We ran r2SCAN on a niobium-for-zirconium substitution (NbZr) in polar orthorhombic zirconium oxide and found that its Q<sub>Bader</sub>(Nb), q = -4 is 1.33 e and its Q<sub>Bader</sub>(Nb), q = -5 is 1.20 e.